First-principles data

Calculations on O on N's site next to O on N's site in h-BN (P63/mmc) (at the measured lattice, charge 0, C1 symmetry, atom: the defect's O with the longer distance to its nearest B, with 2 B as neighbours) with DFT-r2SCAN yield an Einstein frequency along the stiffest axis (all other atoms fixed) of 950 cm-1, an Einstein-oscillator wavenumber ν̃_E for one atom vibrating along its second-stiffest axis in an otherwise rigid lattice of 691 cm-1 and an Einstein-oscillator wavenumber ν̃_E for one atom vibrating along its axis of smallest force constant in an otherwise rigid lattice of 327 cm-1.

Calculations on initially bare NiSi(010), in the setting Pnma, whose b is the shortest axis, after adsorbing 14.2 S per nm² (1.13 nm² cell) with rev-vdW-DF2//r²SCAN+rVV10 (remark: a rebuilt layer, which a real surface needn't reach; the starting surface has a lower form) yield a work function of 4.64 eV and a work function change relative to the unmodified surface of -0.23 eV.

Calculations on an O atom (bonded to 1 Ga and 2 Zn; to 1 Ga and 3 Zn without the defect; 2.61 Å from the defect) at an O vacancy holding one H (charge +1; as H on metal; the missing O was bonded to 1 Ga and 3 Zn; nearest metals Zn at 1.8 Å, Zn at 1.8 Å, Zn at 2.7 Å, Zn at 2.9 Å and Ga at 2.9 Å) in non-crystalline In–Ga–Zn oxide with [In]:[Ga]:[Zn] = 1:3:6 with DFT-r2SCAN (remark: such values missed their lab check; a learned potential made the glass; includes a lasting rearrangement of the glass) yield an electric quadrupole coupling constant C_Q of the O-17 nucleus of 4.65 MHz and an electric field gradient asymmetry parameter of 0.43.

Calculations on Cd-doped layered hexagonal ZnO (8.33% of cation sites, layers held flat) (epitaxially strained to the (0001) plane of the wurtzite phase at +2% biaxial strain, single Zn44Cd4O48 SQS) with r²SCAN+rVV10 (remark: not checked against measurements) yield a total energy difference with respect to the wurtzite-phase film of 146.6 meV per formula unit.

With DFT-r2SCAN, we obtain for S on O's site next to Zr on Si's site in alpha-quartz SiO2 (P3221) (net spin 1 μB at charge +3 and 0 μB at charge +2, in a metastable form at charge +2) (remark: it has rearranged away from the named sites; an unsure charge correction; such energies were too low in their lab check) a vertical emission energy for radiative capture of an electron by the defect in charge state +3 of 4.89 eV and a vertical photoionization energy for hole emission from charge state +3 of 1.72 eV.

With DFT-PBEsol, we obtain for a 2-atom Ru cluster adsorbed on Si(111) whose top Si atoms each carry one CH3 (without surface reaction) (remark: the same calculation in r2SCAN+rVV10 missed its lab check; an atom lies within the surface; may include a change of the surface itself; the lowest form lies wholly beneath the top layer; the two forms lie at unlike depths, so it's no preference of shape; the flat form isn't level) an energy of the heaped or upright form relative to the flat-lying form of 8.57 eV.

With r²SCAN molecular dynamics, we obtain for the recoil ejection of Cl from the surface of pristine Cu(110) after an uptake of 16.7 Cl atoms nm⁻² (outward normal impulse on the chlorine atom, bound to the surface via 2 copper neighbors and recessed 2.61 Å from the highest atom, recoil energy 5.866 eV, one trajectory in a 0.72 nm² cell at 0 K) a restoring force on Cl at 77.76 fs of 0.94 eV/Å, a restoring force on Cl at 91.66 fs of 0.69 eV/Å, a restoring force on Cl at 110.13 fs of 0.45 eV/Å, a restoring force on Cl at 130.1 fs of 0.31 eV/Å and a restoring force on Cl at 147.74 fs of 0.20 eV/Å.

Calculations on Sn substituting for Rh at the Σ3 (111)[1-10] symmetric tilt grain boundary in CsCl-type RhAl (one solute atom per 0.61 nm²) with DFT-r2SCAN (remark: not checked against measurements; the solute relaxes over 1 Å off that site) yield a solute segregation energy to the energetically preferred site from a substitutional site in bulk RhAl (negative if bound) of -2.46 eV.

Calculations on the surface dissociation step CH3F* + * → CH3* + F* on Si/Ti-terminated Ti5Si3(0001) with RPBE//rev-vdW-DF2 (remark: the program warned about an electronic state) yield a reaction barrier measured from the adsorbed reactant of 0.62 eV and a transition-state energy relative to the gas-phase reactant of 0.49 eV.

With DFT-HSE06, we obtain for substitutional cobalt on the tin site in rutile O2Sn (P42/mnm) (net magnetization 3 μB (q = 0), 4 μB (q = -1), metastable geometry for q = 0) (remark: a lower electronic state was found; from an extrapolated curve; such barriers missed their lab check, and real ones can be far lower) a classical hole capture barrier at charge -1 from the configuration coordinate diagram of 0.00 eV.

With RPBE//r²SCAN+rVV10, we obtain for the etch step (*Ge)(*GeH)2GeH + F(g) → (*Ge)(*GeH)2Ge• + HF(g) (F• taking H) on Ge(110), with one H on each top Ge atom (1.36 nm² cell) (remark: not checked against measurements) an energy of the separated products relative to the separated reactants of -3.03 eV, a ΔE from separated reactants to adsorbed products, prior to desorption of -3.07 eV and a desorption energy of the gaseous reaction product of 0.04 eV.

Calculations on substitutional gadolinium on the germanium site in hexagonal GeO2 with r²SCAN with HSE06 band edges (remark: the carriers may be the host's own; a charge may not be stable; a further charge may be stable; this method missed its lab check) yield a highest stable charge q of 3 e.

With ωB97M-V/SMD//B3LYP-D4, we obtain for the aqueous cleavage of the Ti-N bond of TiF3-NHTi(OH)3 (a cluster model of the oxidised surface of a nitride of Ti) by H3PO4 (3 further explicit waters, etchant at 1 mol/L, a path on which the metal first binds the new group) (remark: this method missed its lab check; includes the metal's uptake of water; the metal may hold too few waters; forms with a further bridge, which can be much lower, were left out) a Gibbs energy change ΔG for forming the prereaction complex from the separated reactants at 25 °C of -77.7 kJ/mol, a free energy of the Ti–O bond-forming transition state TS1 relative to the isolated reactants at 25 °C of -58.3 kJ/mol, a ΔG(INT) relative to isolated reactants (bond unbroken, new metal-bound group other than H₂O, T = 25 °C) of -111.6 kJ/mol and a relative free energy of the product complex (PC) at 25 °C, with the sum of the isolated reactants set to zero of -164.3 kJ/mol.

With DFT-r2SCAN, we obtain for an O atom (bonded to 1 In and 2 Ga; 3.06 Å from the defect) at an O vacancy holding two H (charge 0; as two H on metals; the missing O was bonded to 2 Ga and 1 Zn; nearest metals Ga at 1.8 Å, Ga at 2.4 Å, Zn at 2.6 Å, Ga at 3.0 Å and Ga at 3.6 Å) in non-crystalline In–Ga–Zn oxide with [In]:[Ga]:[Zn] = 1:4:1 (remark: not checked against measurements; a learned potential made the glass; includes a lasting rearrangement of the glass; with the core hole its sign may differ) an initial-state O 1s core-level binding energy shift relative to the O average in the defect-free film of 0.23 eV and an initial-state O 1s core-level binding energy shift relative to the same atom in the defect-free structure of -0.02 eV.

Calculations on the recoil ejection of Ga from the surface of uncovered In0.5Ga0.5As(110) substrate (Ga held by 3 Ga-As bonds to the surface, 0.84 Å below the outermost atom, knocked at 50° to the outward normal with a random open azimuth, 11.49 eV recoil, single trajectory, 1.46 nm² slab cell, 0 K) with r²SCAN molecular dynamics yield a peak restoring force on Ga of 1.57 eV/Å, an upward displacement of the Ga atom at maximum force of 0.69 Å, an ejection angle from the surface normal as the Ga clears the surface of 67 deg, a kinetic energy of the outgoing gallium atom transverse to the surface normal as it comes free of 4.85 eV, an Ek(slab) when the Ga gets clear of the surface of 0.30 eV and a max. displacement in the slab as the Ga gets clear of 0.70 Å.

With ωB97X-D3(BJ), we obtain for the protonolysis reaction Ta(CH3)2Cl3(g) + HCl(g) → Ta(CH3)Cl4(g) + CH4(g) a Δ‡S at 298 K and 1 bar (singlet PES, referenced to separated reactants) of -154.1 J/(mol K) and a zero-point energy of the singlet transition state relative to the separated reactants of 3.2 kJ/mol.

Calculations on SiH3CH3(ads) → SiH2CH3(ads) + H(ads) on Mo3Si(110) (Si termination, Si precoverage 17.7 nm⁻²) (slab area 1.35 × 10⁻¹⁴ cm² per cell) with harmonic transition-state theory on RPBE//rev-vdW-DF2 (remark: the search may have missed a lower arrangement of the layer; the reactant is unbound in this method, so this means little) yield a 200 °C forward rate constant, log10(k/s⁻¹) of 4.0, a 300 °C forward rate constant, log10(k/s⁻¹) of 5.3 and a 400 °C forward rate constant, log10(k/s⁻¹) of 6.2.

With r²SCAN+rVV10 + harmonic transition-state theory on rescaled rev-vdW-DF2 geometries and vibrations, we obtain for N diffusion into the stepped Rh(211) surface (7 N adatoms per cell (9.9 per nm²), the least tightly bound one going from its lowest-energy absorbed state up to 2.15 Å deep to the lowest-energy one 2.15–4.3 Å deep, the rest staying on the surface) (remark: not checked against measurements; the slab may have a lower magnetic state; a whole plane shifted sideways, so it may depend on the slab's size) a log₁₀ rate constant (s⁻¹) at 200 °C of -2.6, a log₁₀ rate constant (s⁻¹) at 300 °C of 0.1 and a log₁₀ rate constant (s⁻¹) at 400 °C of 2.0.

With harmonic transition-state theory on optB88-vdW//rev-vdW-DF2, we obtain for the reaction Cu(hfac)2* → Cu(hfac)* + hfac* on Al-terminated θ-CuAl2(001) precovered with 21.9 Cu per nm² (1.83 nm² cell, hfac: hexafluoroacetylacetonate) (remark: the same calculation in rev-vdW-DF2 missed its lab check on clean surfaces' barriers; the surface itself rearranges; counts from the reactant's rearranged layer; the layer is metastable; only an estimate, as no saddle converged; may be too fast, as any rise to the separated fragments isn't counted) a log10 of the reaction probability per incident gas molecule at 300 °C of 0.0.

Calculations on the vapor-phase conversion of MoF6 and In(CH3)3 into Mo(CH3)F5 and In(CH3)2F by exchange of ligands with ωB97X-D3(BJ) (ωB97X-V for some structures) yield a Δ‡S at 298 K and 1 bar (singlet PES, referenced to separated reactants) of -186.4 J/(mol K) and a zero-point energy of the singlet transition state relative to the separated reactants of 7.5 kJ/mol.

With DFT-r2SCAN, we obtain for O diffusion along the (21-31) twin boundary in hcp Ru (remark: this method missed its lab check) a Q along [-12-1-3] (formation + migration) of 0.60 eV, an activation energy including any defect formation (in the plane, perpendicular to [-12-1-3]) of 1.71 eV, a minimum activation energy over directions, referenced to bulk diffusion of -0.53 eV and an activation enthalpy of s·δ·Dgb relative to volume diffusion, lowest-energy direction of -2.60 eV.

Calculations on ZnO (P63mc) (wurtzite structure, in biaxial tension in (10-10), equal strains in the plane, free along its normal) with DFT-PBEsol (remark: not checked against measurements; in r2SCAN an instability sets in before the peak) yield an ideal biaxial strength (first maximum of the true stress) of 21.7 GPa and a biaxial engineering strain ε_peak corresponding to the peak stress of 14.6 %.

Calculations on GaAs (F-43m) with Sb replacing 3.12% of the As atoms (6.9×10²⁰ cm⁻³) (regularly spaced neutral dopants, constrained to the pristine r2SCAN cell, no SO coupling) with HSE06 on r²SCAN geometries (remark: not checked against measurements) yield a number of free carriers each dopant contributes to the host bands of 0.00, a theoretical band gap Eg of the undoped host of 1.304 eV and a theoretical Eg between filled and empty bands (doped supercell, sampled k-points) of 1.293 eV.

With r²SCAN+rVV10, we obtain for sphalerite-type ZnO with Li and Y occupying 8.33% and 8.33% of the cation sublattice, respectively (zero stress, one Zn40Li4Y4O48 special quasirandom structure (SQS)) (remark: not checked against measurements) a lattice parameter a of 4.576 Å.